Simulation summary

reaction Ru(CH3)Cp(CO)* → RuCp(CO)* + CH3* on Ru(0001); harmonic transition-state theory on r2SCAN+rVV10//rev-vdW-DF2 (remark: the same calculation in rev-vdW-DF2 missed its lab check on barriers); log10 of the forward rate constant in s⁻¹ (200 °C): 12.6; log10 of the forward rate constant in s⁻¹ (300 °C): 12.7; log10 of the forward rate constant in s⁻¹ (400 °C): 12.7; log10 of the backward rate constant in s⁻¹ (300 °C, per site at unit coverages): 4.7
surface reaction MoO(OH)I₂_ads → MoOI₂_ads + OH_ads over Mo(110); harmonic transition-state theory on r2SCAN+rVV10//rev-vdW-DF2 (remark: the same calculation in rev-vdW-DF2 missed its lab check on barriers; further bonds break past the saddle); log10 of the forward rate constant in s⁻¹ (200 °C): 7.8; log10 of the forward rate constant in s⁻¹ (300 °C): 8.7; log10 of the forward rate constant in s⁻¹ (400 °C): 9.3; log10 of the backward rate constant in s⁻¹ (300 °C, per site at unit coverages): 6.3